Computed values

When hexagonal Ba4 Br6 O1 (P63mc) is calculated with r2SCAN+rVV10 and r2SCAN (remark: signs depend on the cell's orientation), the piezoelectric stress constant (e15) is 0.02 C m⁻², the piezoelectric stress constant (e31) is 0.07 C m⁻² and the piezoelectric stress constant (e33) is -0.26 C m⁻².
When monoclinic Al1 As1 Ga2 Se3 (Cm) is calculated with r2SCAN+rVV10 and r2SCAN (remark: signs depend on the cell's orientation), the piezoelectric stress constant (e31) is 0.06 C m⁻², the piezoelectric stress constant (e32) is 0.10 C m⁻², the piezoelectric stress constant (e33) is 0.01 C m⁻² and the piezoelectric stress constant (e35) is -0.01 C m⁻².
We ran r2SCAN+rVV10 and r2SCAN on hexagonal Cl1 In1 K6 Te4 (P63mc) (remark: signs depend on the cell's orientation) and found that its piezoelectric stress constant (e15) is -0.07 C m⁻², its piezoelectric stress constant (e31) is 0.04 C m⁻² and its piezoelectric stress constant (e33) is -0.36 C m⁻².
When monoclinic O9 Se3 Te1 (Cc) is calculated with r²SCAN (remark: signs depend on the cell's orientation), the piezoelectric stress constant (e31) is -0.49 C m⁻², the piezoelectric stress constant (e32) is -0.29 C m⁻², the piezoelectric stress constant (e33) is 0.05 C m⁻² and the piezoelectric stress constant (e35) is -0.43 C m⁻².
We ran r²SCAN on BaGa2GeS6 (P1) (remark: signs depend on the cell's orientation) and found that its piezoelectric stress constant (e31) is 0.10 C m⁻², its piezoelectric stress constant (e32) is 0.02 C m⁻², its piezoelectric stress constant (e33) is 0.42 C m⁻², its piezoelectric stress constant (e34) is 0.23 C m⁻², its piezoelectric stress constant (e35) is 0.04 C m⁻² and its piezoelectric stress constant (e36) is 0.17 C m⁻².
When AgZnAsS3 (Cc) is calculated with r²SCAN (remark: signs depend on the cell's orientation), the piezoelectric stress constant (e11) is 0.26 C m⁻², the piezoelectric stress constant (e12) is -0.10 C m⁻², the piezoelectric stress constant (e13) is -0.04 C m⁻², the piezoelectric stress constant (e15) is 0.18 C m⁻², the piezoelectric stress constant (e24) is 0.16 C m⁻² and the piezoelectric stress constant (e26) is 0.08 C m⁻².
When triclinic In1 Se3 (P1) is calculated with r2SCAN+rVV10 and r2SCAN (remark: signs depend on the cell's orientation), the piezoelectric stress constant (e31) is -0.01 C m⁻², the piezoelectric stress constant (e32) is 0.01 C m⁻², the piezoelectric stress constant (e33) is -0.06 C m⁻², the piezoelectric stress constant (e34) is -0.40 C m⁻², the piezoelectric stress constant (e35) is -0.03 C m⁻² and the piezoelectric stress constant (e36) is 0.04 C m⁻².
We ran r2SCAN and HSE06 on monoclinic Cs1 P2 S7 V1 (C2) (remark: signs depend on the cell's orientation) and found that its piezoelectric stress constant (e34) is -0.03 C m⁻² and its piezoelectric stress constant (e36) is -0.01 C m⁻².
We ran r2SCAN+rVV10 and r2SCAN on monoclinic P2 Se6 Sm1 Tl1 (P21) (remark: signs depend on the cell's orientation) and found that its piezoelectric stress constant (e34) is -0.06 C m⁻² and its piezoelectric stress constant (e36) is -0.01 C m⁻².
We ran r2SCAN+rVV10 and r2SCAN on monoclinic In2 Mg1 Se2 Te2 (C2) (remark: signs depend on the cell's orientation) and found that its piezoelectric stress constant (e14) is 0.04 C m⁻², its piezoelectric stress constant (e16) is -0.19 C m⁻², its piezoelectric stress constant (e21) is -0.23 C m⁻², its piezoelectric stress constant (e22) is -0.01 C m⁻², its piezoelectric stress constant (e23) is 0.17 C m⁻² and its piezoelectric stress constant (e25) is 0.02 C m⁻².
When triclinic O6 Ta1 V2 (P1) is calculated with r2SCAN+U and HSE06 (remark: signs depend on the cell's orientation), the piezoelectric stress constant (e11) is -2.55 C m⁻², the piezoelectric stress constant (e12) is -0.63 C m⁻², the piezoelectric stress constant (e13) is -0.42 C m⁻², the piezoelectric stress constant (e14) is -0.30 C m⁻², the piezoelectric stress constant (e15) is -0.27 C m⁻² and the piezoelectric stress constant (e16) is -0.12 C m⁻².
When orthorhombic Ag3 Nb1 S2 Te2 (Cmm2) is calculated with r2SCAN+rVV10 and r2SCAN (remark: signs depend on the cell's orientation), the piezoelectric stress constant (e15) is 0.07 C m⁻², the piezoelectric stress constant (e24) is -0.09 C m⁻², the piezoelectric stress constant (e31) is -0.01 C m⁻², the piezoelectric stress constant (e32) is -0.08 C m⁻² and the piezoelectric stress constant (e33) is -0.03 C m⁻².
We ran r²SCAN on tetragonal Nb2 Pd1 Ru1 Sn2 (I-42d) (remark: signs depend on the cell's orientation) and found that its piezoelectric stress constant (e14) is 0.94 C m⁻² and its piezoelectric stress constant (e36) is 1.04 C m⁻².
We ran r²SCAN on InGaSiF6 (P3m1) (remark: signs depend on the cell's orientation) and found that its piezoelectric stress constant (e15) is -0.13 C m⁻², its piezoelectric stress constant (e22) is -0.16 C m⁻², its piezoelectric stress constant (e31) is 1.02 C m⁻² and its piezoelectric stress constant (e33) is 0.67 C m⁻².
We ran r²SCAN on monoclinic Al2 Ga1 O12 P3 (C2) (remark: signs depend on the cell's orientation) and found that its piezoelectric stress constant (e14) is 0.10 C m⁻², its piezoelectric stress constant (e16) is 0.21 C m⁻², its piezoelectric stress constant (e21) is 0.18 C m⁻², its piezoelectric stress constant (e22) is -0.15 C m⁻², its piezoelectric stress constant (e23) is -0.03 C m⁻² and its piezoelectric stress constant (e25) is -0.02 C m⁻².
When cubic Ag1 Al1 Cr4 Se8 (F-43m) is calculated with r2SCAN and HSE06 (remark: signs depend on the cell's orientation), the piezoelectric stress constant (e14) is -0.11 C m⁻².